Calculated properties

[rev-vdW-DF2] elementary step CH₃C(O)₂N* + * → CH₃C(O)O* + N* on Cu(111) (remark: not checked against measurements): ΔE_rxn (species adsorbed separately) = -0.86 eV
[optB88-vdW//r2SCAN+rVV10] amorphous SiO2 with 4.1 OH per nm², reaction [C4H12NSi]* + Ru(C6H6)(chd) → [C4H12NSi]Ru(C6H6)* + chd (Ru(C6H6)(chd) = (benzene)(1,3-cyclohexadiene)ruthenium) at a full inhibitor layer of bis(dimethylamino)dimethylsilane (bound by SiMe2(NMe2)2 + H* → SiC4H12N* + C2H7N; 2.1 per nm²), 1.45 nm² cell (remark: not checked against measurements; one patch of a glass that a learned potential made; the separated products may be too high; the slab has a lower form): reaction energy between isolated reactants and isolated products = 2.35 eV
[rev-vdW-DF2] dissociation of adsorbed CCN into C2* and N* on Al-terminated Al₃Ti(110) (remark: not checked against measurements): ΔE_rxn (species adsorbed separately) = 0.16 eV
[RPBE//r2SCAN+rVV10] fluorinated alpha-Al₂O₃(0001), 15.3 F/nm², ligand transfer F* + BBr3 → Br* + BFBr2, which hands Br to a top Al atom (originally bonded to 3 O and 3 F), cell area 1.37 nm² (remark: not checked against measurements; a surface atom is also pulled from its site): ΔE_rxn (separated reactants → adsorbed products, before desorption) = 1.66 eV
[r2SCAN+rVV10//rev-vdW-DF2] elementary step AlHCl* + * → AlCl* + H* on Ir(111) (remark: this method puts whole depositions too far uphill; a bond is so stretched that an adsorbate may be little more than its pieces): ΔE_rxn (species adsorbed separately) = 0.12 eV
[rev-vdW-DF2//r2SCAN+rVV10] otherwise H-terminated Si(110), reaction Cl* + H* → HCl(g) (recombinative desorption) at two top atoms that surface each other across a trough (Si-Cl and Ge-H), surface supercell of 1.25 nm² (remark: not checked against measurements): E_rxn to fully separated products = 2.75 eV, energy of reaction to the adsorbed products (desorption not included) = 2.53 eV, desorption energy of the gaseous product = 0.22 eV
[rev-vdW-DF2] the reaction CH2OH* → CHOH* + H* on Al/Rh-terminated RhAl(110) (remark: not checked against measurements): ΔE_rxn (species adsorbed separately) = 0.14 eV
[r2SCAN+rVV10//rev-vdW-DF2] the reaction SiF2I* → SiFI* + F* on Si-terminated tetragonal MoSi2(112) (remark: not checked against measurements): ΔE_rxn (species adsorbed separately) = -0.22 eV
[r2SCAN+rVV10//rev-vdW-DF2] Ir(CH₂CHCH₂)(ads) → Ir(CH₂CHCH)(ads) + H(ads) on Si-terminated IrSi(011) (axes b < a < c) (remark: this method puts whole depositions too far uphill): ΔE_rxn (species adsorbed separately) = 0.36 eV
[RPBE//r2SCAN+rVV10] Ru(0001) at a terrace loading of 8.9 F/nm², etch step *RuOF2 + *F → RuOF3(g) (the Ru is an adatom, and takes F from the terrace), cell area 1.01 nm² (remark: not checked against measurements): ΔE_rxn before desorption of the products = -0.13 eV
[rev-vdW-DF2] reaction Ti(CH3CH(CH3)O)3(NH2)* + H* → Ti(CH3CH(CH3)O)2(NH2)* + CH3CH(CH3)OH* on N/Ti-terminated TiN(100) (remark: this method puts whole depositions too far uphill): ΔE_rxn (species adsorbed separately) = 1.58 eV
[RPBE//r2SCAN+rVV10] stepped Si(001)-(2×1) with rebonded SB steps, H-terminated except at the reaction site, reaction Br* + H* → HBr(g) (recombinative desorption) at two neighbouring rebonded atoms at a step's foot (Si-Br and Si-H), surface supercell of 4.73 nm² (remark: not checked against measurements): E_rxn to fully separated products = 2.82 eV, energy of reaction to the adsorbed products (desorption not included) = 2.76 eV, desorption energy of the gaseous product = 0.06 eV
[rev-vdW-DF2//r2SCAN+rVV10] clean (110) surface of tungsten, reaction [S]* + HfCl4 → Cl* + [S]HfCl3* at a full inhibitor layer of butanethiol (bound by BuSH → C4H9* + S* + ½ H2; 2.7 per nm²), supercell area of 1.48 nm² (remark: not checked against measurements): reaction energy with the products still adsorbed, referenced to the separated reactants = -0.50 eV, reaction energy between isolated reactants and isolated products = 4.00 eV
[ωB97M-V//r2SCAN+rVV10] clean GaN(112̄0) surface, reaction Ge (adatom) + Ga (top layer) → Ge (top layer) + Ga (adatom) (an adatom's exchange into the top layer), surface supercell of 1.14 nm² (remark: not checked against measurements): Δ_rE = -0.56 eV
[rev-vdW-DF2] reaction Al(acac)(CH3)* → Al(acac)* + CH3* on Co(0001), acac: acetylacetonate (remark: this method puts whole depositions too far uphill): ΔE_rxn (species adsorbed separately) = 0.04 eV
[rev-vdW-DF2//r2SCAN+rVV10] amorphous HfO₂ surface with an OH density of 6.7 nm⁻², reaction Ru(tmm)(CO)3 → Ru(tmm)(CO)2* + CO (Ru(tmm)(CO)3 = tricarbonyl(trimethylenemethane)ruthenium) at a full inhibitor layer of (dimethylamino)trimethylsilane (bound by SiMe3(NMe2) + H* → SiC3H9* + C2H7N; 2.5 per nm²), less one molecule per cell,, supercell area of 1.19 nm² (remark: not checked against measurements; one patch of a glass that a learned potential made): reaction energy with the products still adsorbed, referenced to the separated reactants = 0.77 eV, reaction energy between isolated reactants and isolated products = 1.00 eV
[rev-vdW-DF2] dissociation of adsorbed SiCl₃F into SiCl₃* and F* on Si-terminated NiSi₂(111) (remark: not checked against measurements): ΔE_rxn (species adsorbed separately) = -0.82 eV
[rev-vdW-DF2] Mo(OH)Cl₄* → MoCl₄* + OH* on Mo(111) (remark: this method puts whole depositions too far uphill): ΔE_rxn (species adsorbed separately) = 0.15 eV
[optB88-vdW//r2SCAN+rVV10] model Ru native oxide: disordered RuO₂ overlayer on Ru(0001), 3.8 OH per nm², reaction RuO4 → RuO3* + O*, supercell area of 1.57 nm² (remark: not checked against measurements; its electronic state is in doubt; one patch of a glass that a learned potential made): reaction energy with the products still adsorbed, referenced to the separated reactants = -1.45 eV
[rev-vdW-DF2 on r2SCAN+rVV10 geometries] Zn₂SiO₄ with an amorphous structure, reaction Zn-O + H2O → Zn-OH + H-O of one molecule with one Zn-O bond, lowest among the bonds of this kind examined (remark: the same calculation in r2SCAN+rVV10 missed its lab check on reaction energies; a learned potential made the glass; the search is unsure in glasses with a metal; includes a settling of the glass itself): energy of reaction from the separated gas molecule and glass, negative when energetically favored = -1.25 eV
[optB88-vdW//rev-vdW-DF2] the reaction AlCpI* → Al(Cp)* + I* on Al-terminated θ-CuAl2(001) (remark: this method puts whole depositions too far uphill): ΔE_rxn (species adsorbed separately) = 0.17 eV
[RPBE//rev-vdW-DF2] elementary step CoH(PF₃)₄* + H* → Co(PF₃)₄* + H₂* on Co/Si-terminated CoSi(100) (remark: this method puts whole depositions too far uphill): ΔE_rxn (species adsorbed separately) = -0.18 eV
[RPBE//rev-vdW-DF2] CHOH* ⟶ COH* + H* at the Ni-terminated (100) facet of δ-phase Ni₂Si (lattice constants b < a < c) (remark: not checked against measurements): ΔE_rxn (species adsorbed separately) = 0.36 eV
[optB88-vdW//r2SCAN+rVV10] amorphous Si₃N₄ with 4.3×10¹⁴ cm⁻² NH₂ and 4.3×10¹⁴ cm⁻² NH, reaction [C2H3O2]* + HfCp(NMe2)3 → NMe2* + [C2H3O2]Hf(C5H5)(NMe2)2 (HfCp(NMe2)3 = (cyclopentadienyl)tris(dimethylamido)hafnium) at a full inhibitor layer of acetic acid (bound by AcOH + NH2* → C2H3O2* + NH3; 4.3 per nm²), supercell area of 1.16 nm² (remark: not checked against measurements; its edge-sharing tetrahedra may be unusually reactive; one patch of a glass that a learned potential made; the slab has a lower form): reaction energy with the products still adsorbed, referenced to the separated reactants = -1.28 eV, reaction energy between isolated reactants and isolated products = -0.65 eV
[ωB97M-V//r2SCAN+rVV10] (110) ZnF₂ surface, ligand transfer F* + HBr → Br* + HF, which hands Br to a top Zn atom (originally bonded to 5 F), cell area 1.65 nm² (remark: not checked against measurements): ΔE (separated reactants → separated products) = -0.27 eV, ΔE_rxn (separated reactants → adsorbed products, before desorption) = -0.91 eV, product desorption energy = 0.64 eV, ΔE (separated reactants → separated products, most stable surface structure found) = -0.45 eV
[optB88-vdW//rev-vdW-DF2] CH₂N* dissociation to HCN* and H* on NiSi(010) with mixed Ni/Si termination (indexed with b < a < c) (remark: not checked against measurements): ΔE_rxn (species adsorbed separately) = 0.07 eV
[r2SCAN+rVV10//rev-vdW-DF2] dissociation of adsorbed Al(N(CH₃)₂)Cl₂ into adsorbed AlCl₂ and adsorbed N(CH₃)₂ on Al/Sc-terminated Al₃Sc(111) (remark: this method puts whole depositions too far uphill): ΔE_rxn (species adsorbed separately) = 0.40 eV
[optB88-vdW//rev-vdW-DF2] the reaction SiCl3N(C(CH3)(NCH3))(CH3)* → SiCl2N(C(CH3)(NCH3))(CH3)* + Cl* on Ru/Si-terminated CsCl-type RuSi(110) (remark: not checked against measurements; an adsorbed state has a lower form, perhaps behind a barrier; a lower, chelated state may have been missed): ΔE_rxn (species adsorbed separately) = -1.39 eV
[optB88-vdW//rev-vdW-DF2] SiI₂* → SiI* + I* on Si-terminated C54-TiSi₂(111) (17.6 preadsorbed Si/nm²), A = 1.36 nm² (remark: not checked against measurements; the surface itself rearranges; the layer rearranges into a lower form than its reference; the layer has a lower arrangement that the search missed; the search may have missed a lower arrangement of the layer): ΔE_rxn (species adsorbed separately) = -0.59 eV
[optB88-vdW//r2SCAN+rVV10] Cu₂O(100) with bridging OH at an areal density of 5.6/nm², standing in for copper's native oxide, reaction [C6H6N]* + Hf(NMe2)4 → NMe2* + [C6H6N]Hf(NMe2)3 (Hf(NMe2)4 = tetrakis(dimethylamido)hafnium) at a full inhibitor layer of aniline (bound by aniline + OH* → C6H6N* + H2O; 4.2 per nm²), less one molecule per cell,, supercell area of 1.43 nm² (remark: not checked against measurements; in the adsorbed product the ligand only bridges to the surface): reaction energy with the products still adsorbed, referenced to the separated reactants = 1.15 eV
[RPBE//rev-vdW-DF2] dissociation of adsorbed MoF₅ into MoF₄* and F* on Si-terminated Mo₅Si₃(110) (remark: this method puts whole depositions too far uphill): ΔE_rxn (species adsorbed separately) = -0.35 eV
[RPBE//rev-vdW-DF2] the reaction RhH* → Rh* + H* on Si-terminated MnP-type RhSi(011) (axes b < a < c) (remark: this method puts whole depositions too far uphill): ΔE_rxn (species adsorbed separately) = 0.07 eV